Crystal  Space group  System  Method  Remark  Unpaired electrons (charge +2)  Unpaired electrons (charge +1)  Unpaired electrons (charge 0)  Unpaired electrons (charge -1)  Local moment on the Bi atom (charge +1, in its PAW sphere) [μB]  Local moment on the Bi atom (charge -1, in its PAW sphere) [μB]
GaAl7N8  Cm  Bi on Ga's site, an ordered alloy  DFT-r2SCAN  the spin is unsure  0.0  1  0.0  1  0.05  0.33